Simulation summary

At the DFT-HSE06 level, CuTi (No. 11) (lattice parameters set to TiPt values) shows a net magnetic moment μ of 0.65 μ_B/atom.

At the DFT-HSE06 level, CaCu2AgZn2 (P-3m1) shows a mean density of states in a window of roughly ±0.2 eV centred on EF of 0.296 states/eV per atom, a Hill shear modulus of 31.49 GPa, a Hill Young's modulus EH of 80.30 GPa, a C11 of 130.9 GPa, a C12 of 49.66 GPa and a C13 of 34.90 GPa.

According to DFT-r2SCAN, PdKRbBrCl3 (No. 6) has a highest Gamma-point phonon wavenumber of the calculated cell of 318.1 cm-1 and a mixing enthalpy with respect to Pmmm RbKPdBr4 and Pmmm RbKPdCl4 of 0.672 meV per atom.

According to DFT-r2SCAN, WCdCa2O6 (No. 146) has a theoretical E_gap of 3.61 eV.

At the DFT-PBEsol level, Ga2ZrLuLa (No. 119) shows a heat of formation of -0.41 eV/atom.

According to DFT-r2SCAN, AlP (No. 136) has a V/N of 21.4 Å³/atom.

According to DFT-HSE06, Ag2PdBr6 (No. 162) has a theoretical smallest direct gap of 0.951 eV.

At the DFT-PBEsol level, Ag2GaBSSe3 (P1) (+2% biaxial strain in the (001) plane) (remark: without LO-TO splitting) shows a top zone-centre optical mode of 599 cm-1.

At the DFT-PBEsol level, Ga4InP3Sb2 (No. 160) shows a Hill shear modulus of 35.57 GPa, a Hill Young's modulus EH of 90.00 GPa, a C11 of 114.2 GPa, a C12 of 41.27 GPa, a C13 of 33.24 GPa and a C33 of 131.3 GPa.

According to EAM (force field), Cu2Au3 (No. 12) has a V/N of 15.0 Å³/atom.

At the DFT-HSE06 level, Ti2SiC (No. 123) shows a heat of formation of -0.30 eV/atom.

At the DFT (LDA) level, Ga2TiMg (No. 123) (uniaxial [001] strain of +1.6%) shows a mean density of states in a window of roughly ±0.2 eV centred on EF of 0.387 states/eV per atom, an average band velocity magnitude at EF of 5.157 10⁵ m/s, a ΔE vs. the undeformed cell of 2.048 meV per atom and an applied uniaxial stress (σ > 0 for tension) of 2.538 GPa.

According to DFT (LDA), Mg2AsCl (No. 123) has a mean density of states in a window of roughly ±0.2 eV centred on EF of 0.116 states/eV per atom.

According to DFT (LDA), γ'-MoC (lattice parameters set to MoN values) has a mean density of states in a window of roughly ±0.2 eV centred on EF of 0.330 states/eV per atom.

At the rigid-ion Morse (force field) level, BaSr2NiO4 (C2/c) (at 2.5 GPa) shows a lowest zone-center optical phonon frequency (negative if imaginary) of -28.72 cm-1.

According to PET-OMat-S (machine-learned potential), Ge2BiGaTe5 (No. 8) (lattice parameters set to Ge2BiSbTe5 values) has a lowest zone-center optical phonon frequency (negative if imaginary) of -92.97 cm-1.